Crystal, Space group, Functional, Total magnetic moment per atom [Bohr magnetons per atom]
cubic PdGaSn, F-43m, r2SCAN+rVV10, 0.0